Computed values

When alpha-GeTe (strained +3.6% in shear between [11-20] and [1-100]) is calculated with LDA, the strain energy is 4.675 meV per atom and the τ is 1.587 GPa.
We ran PET-MAD-S 1.6+D3(BJ) (machine-learned potential) on PtCl3I (C2/m) (+1.2% biaxial strain in the (001) plane) (remark: doubtful) and found that its strain energy is 1.093 meV per atom and its average in-plane normal stress (+ tensile, − compressive) is 0.601 GPa.